First-principles data

r²SCAN gives HfZrSi2O8 (I-4m2, No. 119) a calculated smallest direct gap of 5.733 eV. RPBE predicts that Y2Al3BN6 (P3m1) (on the lattice of Sc2Al3BN6) has a mean electron effective mass of 0.32 electron masses. r²SCAN predicts that Ti2MoNbRu4 (Pmmm, No. 47) has a volume of 14.8 Å³ per atom. PBEsol gives LiSbSe2 (R-3m, No. 166) a mean electron effective mass of 0.17 electron masses.